Hg2 Mg2 S1 Te3 (Pmm2) by DFT-HSE06 => formation energy -0.70 eV atom⁻¹
Ca1 In5 Pd1 (P4/mmm) by DFT-PBEsol (remark: without LO-TO splitting) => highest phonon wavenumber at q = 0 (without LO–TO splitting) 197 cm-1
Hf2 Mn1 Rh1 (P4/mmm), +1.6% uniaxial strain along [110] by DFT-PBEsol => density of electronic states g(E) within roughly 0.2 eV on either side of the Fermi level 0.316 states/eV per atom, energy relative to the unstrained structure 2.466 meV atom⁻¹, uniaxial stress (tension positive) 3.094 GPa
Ta5NbN6 (I4/mmm) by r²SCAN+SOC => cell volume per atom 12.6 Å^3/atom